{"formula": "amorphous Si3N4 with 4.3 NH2 and 4.3 NH per nm²", "case": "inhibitor layer of butanal (bound by butanal → C4H8O*, opening a bond of the surface), 1.16 nm² cell", "xc": "rev-vdW-DF2//r²SCAN+rVV10", "remark": "r2SCAN+rVV10 missed its lab check on layers' densities and losses; one more molecule would fit; one patch of a glass that a learned potential made; the slab has a lower form; this layer may not form", "areal density at saturation (limit: no sites left, or further molecules bound more than 0.5 eV less strongly than the first) [molecules per nm²]": 0.9}
{"formula": "gaseous (2,4-dimethylpentadienyl)(ethylcyclopentadienyl)ruthenium (Ru(EtCp)(dmpd))", "case": "C atom (bonded to 2 H, C and Ru; one of 2 alike), isolated gas-phase molecule", "xc": "HSE06 ΔSCF on r²SCAN+rVV10 geometries", "remark": "its lab check passed, but lacked some of these elements", "C 1s XPS binding energy on the vacuum scale with single-line experimental calibration [eV]": 289.07, "C 1s chemical shift referenced to the carbon atom bonded to 4 H in the free CH4 molecule [eV]": -1.77}
{"formula": "(111) facet of SrF2", "case": "reaction Sr(acac)* + F* → Sr vacancy + SrF(acac)(g) at a top Sr atom (originally bonded to 7 F), 1.29 nm² surface cell", "xc": "r²SCAN+rVV10", "remark": "not checked against measurements", "energy cost of releasing the etch product from the surface into the gas phase [eV]": 5.89}
{"formula": "interstitial C at the coincidence interface of NiAl(110) with bcc Ta(110)", "case": "one solute atom per 0.70 nm², matched at 2:3 surface cells, rotated by 0°, Ta strained by 0.1% and 0.1%", "xc": "RPBE", "remark": "not checked against measurements; an idealized interface, with no sites tried inside the Ta", "E_seg at the most stable site, relative to a bulk NiAl interstitial site (negative = bound) [eV]": -3.50}